r2SCAN on HSE06 geometries predicts that the Lu$_{\mathrm{Hf}}$–C$_{\mathrm{O}}$ pair in monoclinic HfO$_{2}$ (charge +2, spin 1/2, on the O site with 3 Hf at a mean 2.08 Å, about C1 symmetry, nucleus: O with 4 Hf at 2.12 to 2.28 Å, 2.56 Å from the atom with the most spin) (remark: in a test radical the isotropic part was over 25% off the all-electron value) has an isotropic ¹⁷O hyperfine coupling a of -11.3 MHz and an axial ¹⁷O hyperfine coupling b (A∥ = a + 2b) of -2.91 MHz.